NiTeO2 [R-3m], neutral O vacancy (V_O), 32-atom supercell, referenced to the pure elements by GGA-PBEsol (remark: doubtful: two programs disagree under PBEsol) -> formation energy 0.90 eV
hafnium aluminum nitride (Hf6Al2N) [Fm-3m], neutral H interstitial (H_i), 36-atom supercell, referenced to the pure elements by GGA-PBEsol -> formation energy -0.52 eV
W3TaSSe7 [Cm], neutral Se vacancy (V_Se) (site 3 of 7), 24-atom supercell, referenced to the pure elements by HSE06+D3(BJ) (remark: doubtful: it includes the strain energy of another functional's geometry) -> formation energy 3.08 eV
Ag7Al [Fm-3m], neutral Al interstitial, 32-atom cell, Al-rich by r2SCAN meta-GGA -> formation energy 1.77 eV
ordered BaS0.25Se0.75 [R-3m], neutral Se vacancy (V_Se) (site 2 of 2), 32-atom supercell, referenced to the pure elements by r2SCAN+rVV10 -> formation energy 5.08 eV
intermetallic Ti3Ga [Pm-3n], neutral Ti antisite on the Ga site (Ti_Ga), 32-atom supercell, Ti-rich conditions by GGA-PBEsol -> formation energy 0.36 eV
C15 Fe2Zr [Fd-3m], neutral Zr vacancy (V_Zr), 24-atom supercell, Fe-rich conditions by DFT-LDA (remark: doubtful: it includes the strain energy of another functional's geometry) -> formation energy 3.10 eV
Y2PdGa7 [P-4m2], neutral Ga-on-Y antisite, 30-atom cell, from the pure elements by MACE-MPA-0 (machine-learned potential) (remark: doubtful: the cell's symmetry or starting geometry may have kept it from a lower structure) -> formation energy 2.46 eV
titanium chromium carbide (TiCrC2) [P6_3/mmc], neutral Cr vacancy (V_Cr), 32-atom supercell, referenced to the pure elements by r2SCAN meta-GGA -> formation energy 4.82 eV
intermetallic MgLa14Bi [P4/mmm], neutral Mg antisite on the La site (Mg_La) (site 5 of 5), 32-atom supercell, referenced to the pure elements by GGA-PBEsol -> formation energy 0.13 eV
intermetallic La2ScZn [P4mm], neutral Zn vacancy (V_Zn), 32-atom supercell, referenced to the pure elements by HSE06 hybrid DFT (remark: doubtful: it includes the strain energy of another functional's geometry) -> formation energy 1.49 eV
Ga3Al4P2As5 [R3m], neutral As-on-Ga antisite (site 3 of 3), 56-atom cell, from the pure elements by MACE-MPA-0 (machine-learned potential) -> formation energy 1.58 eV